Simulation summary

HSE predicts that FeI₂Br in Imm2 has a calculated VBM–CBM gap of 1.52 eV.